{"compound": "CaCoC", "space_group": "P42/mmc", "method": "r2SCAN", "calculated density [g/cc]": 3.77, "E_compound − E_competing phases [meV/atom]": 232, "cohesive energy [eV/atom]": 4.73, "density of states at the Fermi level [per eV per atom]": 0.03}
{"compound": "As2Be2Ca", "space_group": "P-3m1, No. 164", "method": "r2SCAN", "volume [Å^3/atom]": 18}
{"compound": "FISn", "space_group": "Pnma, No. 62", "method": "r2SCAN+rVV10", "net magnetic moment μ [μB/atom]": 0.0}
{"compound": "Cl4CrV", "space_group": "C2/c, No. 15", "method": "PBE+U", "net magnetic moment μ [μB/atom]": 0.0}
{"compound": "Zr4GeAsTe4", "space_group": "P2/m", "method": "PBE", "calculated density [g/cc]": 6.31, "E_compound − E_competing phases [meV/atom]": 4, "cohesive energy [eV/atom]": 5.05, "density of states at the Fermi level [per eV per atom]": 0.34}
{"compound": "TiS2 (titanium disulfide)", "space_group": "Pnma, No. 62", "method": "PBE", "calculated density [g/cc]": 3.88, "E_compound − E_competing phases [meV/atom]": 285, "cohesive energy [eV/atom]": 4.82, "density of states at the Fermi level [per eV per atom]": 0.09, "expt.": "TiS2 (C6, P-3m1): density = 3.27 g/cm³; TiS2 (P-3m1): cohesive energy = 4.94 eV per atom (heats of formation)"}
{"compound": "BaBiSnTe5Tl", "space_group": "Cmc21, No. 36", "method": "r2SCAN+rVV10", "calculated density [g/cc]": 6.67, "E_compound − E_competing phases [meV/atom]": 34, "cohesive energy [eV/atom]": 3.24}
{"compound": "Au2Ti", "space_group": "I4/mmm, No. 139", "method": "r2SCAN", "highest magnetic moment on any atom [Bohr magnetons]": 0.65, "magnetization [T]": 0.00, "abs((N_↑ − N_↓)/(N_↑ + N_↓)) at EF [%]": 0.0, "energy gain of the FM state over the most stable alternative spin configuration [meV per magnetic atom]": -18}